* Mg-Sc-Rh compound Mg$_{4}$ScRh$_{5}$ [P4/mmm], (110) facet, 8.8 Å thick layer: r²SCAN specific surface energy 1.73 J/m^2
* sodium chromium oxide Na$_{2}$CrO$_{4}$ [I$\bar{4}$2m], (100) facet, 11.0 Å thick layer: optPBE-vdW (remark: doubtful: it includes the strain energy of another functional's geometry) specific surface energy 0.39 J/m^2
* (100) HfGeSe surface [P4/nmm], 14.7 Å thick layer: r2SCAN+D3(BJ)-ATM (remark: doubtful: it includes the strain energy of another functional's geometry) specific surface energy 1.48 J/m^2
* KLi₂LuSb₂ [P3̄m1, trigonal], (112̄0)-oriented surface, thickness t = 9.2 Å: HSEsol (remark: doubtful: it includes the strain energy of another functional's geometry) specific surface energy 0.51 J/m^2
* (100) LaIr$_{2}$GeSi surface [I4mm], 4.1 Å thick layer: GGA-PBEsol specific surface energy 1.80 J/m^2
* (11$\bar{2}$0) V$_{4}$ZnC$_{2}$S surface [P$\bar{6}$m2], 4.5 Å thick layer: LDA (remark: doubtful: it includes the strain energy of another functional's geometry) specific surface energy 2.67 J/m^2
* (001) pyrite-type SnN$_{2}$ surface, 12.7 Å thick layer: optB86b-vdW (remark: doubtful: it includes the strain energy of another functional's geometry) specific surface energy 1.69 J/m^2
* Ca-La-Pt-In compound CaLaPt$_{4}$In$_{2}$ [P$\bar{6}$m2], (11$\bar{2}$0) facet, 6.9 Å thick layer: PET-OMAD-S (machine-learned potential) specific surface energy 1.03 J/m^2
* magnesium platinum palladium germanide Mg$_{4}$PtPdGe$_{2}$ [P$\bar{6}$m2], (11$\bar{2}$0) facet, 10.9 Å thick layer: MS-B86bl (remark: doubtful: it includes the strain energy of another functional's geometry) specific surface energy 0.92 J/m^2
* barium cobalt silicide BaCoSi$_{2}$ [Pmmn], (100) facet, 9.7 Å thick layer: LDA (remark: doubtful: it includes the strain energy of another functional's geometry) specific surface energy 1.44 J/m^2
* Ba2CaNbO6 [C2/m], (010) surface, 11.9 Å film: LDA (remark: doubtful: it includes the strain energy of another functional's geometry) specific surface energy 1.15 J/m^2
* calcium gold antimonide Ca$_{2}$Au$_{6}$Sb [P$\bar{3}$m1], (10$\bar{1}$0) facet, 16.5 Å thick layer: HISS (remark: doubtful: it includes the strain energy of another functional's geometry) specific surface energy 0.84 J/m^2
* lanthanum palladium germanide La$_{2}$PdGe$_{2}$ [C2/m], (010) facet, 8.8 Å thick layer: rev-vdW-DF2 (remark: doubtful: it includes the strain energy of another functional's geometry) specific surface energy 1.30 J/m^2
* Nb2V2CN3 [P3m1], (11-20) surface, 5.8 Å film: r²SCAN specific surface energy 2.64 J/m^2
* Sr-Rh-Sn compound SrRhSn [P4/nmm], (100) facet, 11.2 Å thick layer: HSE (remark: doubtful: it includes the strain energy of another functional's geometry) specific surface energy 0.67 J/m^2
* In-Ni-Bi compound InNiBi [F$\bar{4}$3m], (110) facet, 11.2 Å thick layer: r²SCAN specific surface energy 0.60 J/m^2